r²SCAN+rVV10 gives C5H18B9N (P-1) a conduction-band effective mass along a of 2.1 m₀, an electron effective mass m_e* at 15° from the (001) normal of 27 m₀ and a conduction-band effective mass 15° off the ac-plane normal of 36 m₀.
r²SCAN predicts that CuFe2InSe4 (I-42m) has an in-plane (ab) electron effective mass of 0.96 m₀ and an electron effective mass along the c axis of 0.60 m₀.